Within r2SCAN meta-GGA, CrOsO6 (space group P4/mbm) (remark: doubtful) is found to have a d_min(O–first shell) of 1.817 Å and a maximum first-shell bond length around oxygen of 1.867 Å.
Within DFT (PBEsol), Ti2Pt2GeSi (space group R3m) (+2% (11-20) biaxial strain, out-of-plane dimension fixed) is found to have a hole effective mass (harmonic mean over directions) of 0.673 m₀, a strain-induced change in total energy of 15.99 meV atom⁻¹ and an average in-plane normal stress (+ tensile, − compressive) of 7.206 GPa.